trigonal Ti₉InGa₂N₃ in P3̄m1 / r2SCAN (remark: doubtful: the cell and its end members may not have kept one structure) / ΔE_mix vs. Pm3̄m Ti₃InN and Pm3̄m Ti₃GaN: 4.047 meV per atom